Calculated properties

LiEuO$_2$ (space group Pnma, #62) / r2SCAN / largest local moment: 5.94 μ_B / μ$_{0M}$: 1.33 T / energetic preference for ferromagnetism over the lowest-lying alternative ordering: 6 meV per magnetic atom